Simulation summary

* NaUO2F2 (space group P21/c): r2SCAN+U shortest U–O bond length 2.11 Å, shortest U–F bond length 2.18 Å, shortest Na–F bond length 2.25 Å
* FrRbH2 (space group P4/mmm): r2SCAN+rVV10 shortest Fr–H bond length 3.11 Å, shortest Rb–H bond length 3.11 Å